According to RPBE ΔSCF on r2SCAN+rVV10 geometries, a surface Ta atom (bonded to 5 N, and to F of the adsorbate; 0.6 Å below the adsorbate-free surface's top heavy atom; one of 3 alike) beside intact adsorbed WF6 on distorted, bare (100) slab of cubic TaN (adsorption density 0.65 nm⁻²) (remark: its lab check passed, but had no case like this; the thin slab distorts; the surface is metastable, as it has a lower form; a lower magnetic state wasn't used; the slab is probably too thin, so it may be 0.4 eV off; a bond of the surface opens) has a XPS chemical shift of Ta 4f7/2 from the substrate component of 0.05 eV.
At the r2SCAN ΔSCF on r2SCAN+rVV10 geometries level, a Ta atom (in C8H24N4Ta; bonded to 4 N, and to 2 O of the surface) of the adsorbed product of the step O-H* + Ta(NMe2)5 → O-Ta(NMe2)4* + HNMe2 on amorphous Ta<sub>2</sub>O<sub>5</sub> bearing 4.7 OH groups per square nanometer (adsorption density 0.79 nm⁻²) (remark: its lab check passed, but had no case like this; one small patch, and a learned potential made the glass; the surface is metastable, as it has a lower form; the product may have lower forms; less sure for a transition metal in a compound) shows a XPS chemical shift of Ta 4f7/2 from the substrate component of -1.72 eV, an initial-state contribution to the Ta 4f7/2 core-level shift relative to the substrate peak of -1.46 eV and a Ta 4f7/2 final-state shift vs. the substrate line of -0.26 eV.